Computed values

Crystal	Space group	Functional	Remark	Enthalpy of mixing ΔH_mix from the I4/mmm end members PtB and AuB [meV/atom]
AuB2Pt	F222	MACE-MPA-0 (machine-learned potential)	doubtful: the cell and its end members may not have kept one structure	28.19